Compound & Symmetry & System & Theory & Result \\
\hline
GaTaO4 & I41md & - & r2SCAN & lowest q = 0 optical phonon frequency ν$_{opt}$ (minus sign if imaginary) 85.02 cm⁻¹; orientation-averaged phonon thermal conductivity at 300 K 7.719 W m⁻¹ K⁻¹; κ$_{lat}$ ⊥ c at 300 K 7.700 W m⁻¹ K⁻¹; lattice thermal conductivity κ$_L$ along c at 300 K 7.757 W m⁻¹ K⁻¹; isotropic average of the lattice thermal conductivity tensor at 300 K in the absence of isotopic disorder 7.731 W m⁻¹ K⁻¹ \\
CsRbSb2F8 & C2 & - & PBEsol+D3(BJ) & computed band gap 4.31 eV \\
MgTiRhIn & No. 216 & - & PBEsol & hole effective mass (harmonic mean over directions) 0.936 m₀; isotropic shear modulus μ (Hill approximation) 39.17 GPa; Hill Young's modulus E$_H$ 106.8 GPa; C$_{11}$ 151.6 GPa; C$_{12}$ 120.3 GPa \\
Ta3Nb5Au2 & Amm2 & at 2 GPa & N12 & computed band gap 0.00 eV \\